Calculated properties

PBE0-D3(BJ)//ωB97X-D3(BJ) run on product complex of the gas-phase protolysis Ru(dmpd)2 + N2H4 → Ru(NH2NH)(dmpd) + Hdmpd, singlet; Hdmpd: 2,4-dimethyl-1,3-pentadiene, dmpd: 2,4-dimethylpentadienyl (remark: not checked against measurements) finished: enthalpy at 298 K with respect to the infinitely separated reactants = 56.8 kJ/mol